PBEsol gives monoclinic Sr2ZrSnO6 in C2/m an ε(0) of 25.0.